DFT results

According to PBEsol, Cd substituting for Zn in CaZnAl (C2/m) (1 in 12) has a substitutional energy of 0.03 eV.
At the MACE-MPA-0 (machine-learned potential) level, a neutral vacant O site (Va_O) (next to 2 Ga and 1 Ta) in orthorhombic gallium orthotantalate (Pnc2) (24-atom cell, from the pure elements) shows a formation energy E_f of 5.04 eV.
According to HISS, a neutral vacant Ga site (Va_Ga) (3-fold site) in rhombohedral Sr₆Ga₅N (R3̄c) (24-atom cell) has a DOS within ~0.4 eV of EF of 0.384 states/eV per atom.
At the r2SCAN level, tetragonal Ni₉Al₃C (P4/mmm) shows a DOS within ~0.4 eV of EF of 0.582 states/eV per atom.
At the MACE-MPA-0 (machine-learned potential) level, tetragonal Sc₄Bi₂O (I4/mmm) shows a lowest zone-center optical phonon frequency (negative if imaginary) of 57.80 cm⁻¹.
According to HSEsol, orthorhombic Ba₄MgZn₃Ge₄ (Imm2) (remark: doubtful: it includes the strain energy of another functional's geometry) has an enthalpy of mixing ΔH_mix from the P63/mmc end members BaZnGe and BaMgGe of 12.19 meV/atom.
At the r2SCAN level, Ba3Mg5ZnSb6 (P31m) shows a density of 4.603 g cm⁻³, an average nearest-neighbor distance ⟨dNN⟩ of 2.978 Å, a cell parameter a of 8.233 Å, a length of lattice vector c of 8.171 Å, a mean Zn–neighbor distance (4 nearest neighbors) of 2.816 Å and a mean Mg–neighbor distance (4 nearest neighbors) of 2.888 Å.
According to HSE06, triclinic Nb₄Ru₅Ir (P1̄) has a computed band gap of 0.00 eV.